| compound | case | theory | shortest Zn-W contact [angstrom] | nearest-neighbour Zn–Zn spacing (minimum) [angstrom] | QTAIM (Bader) atomic charge of the Zn solute [e] | segregation-induced normal expansion of the grain boundary, relative to the undecorated boundary [angstrom] |
|---|---|---|---|---|---|---|
| Zn at the Σ3 (112) coherent twin (symmetric tilt about [1-10]) in bcc W | substitutional at W site, 8.13 solute atoms/nm² | DFT (r2SCAN) | 2.65 | 2.74 | -0.03 | -0.11 |